Within r2SCAN ΔSCF on r2SCAN+rVV10 geometries, an N atom (bonded to 2 H and N, and to Hf of the surface; donating an H bond to O) of intact adsorbed N2H4 on hydroxylated monoclinic HfO2(001), with 7.6 bridging OH per nm² (coverage 0.95 per nm²) (remark: its lab check passed, but had no case like this) is found to have a core-level N 1s binding energy (from the vacuum level of the adsorbate-free surface, calibrated to one measured line) of 405.74 eV.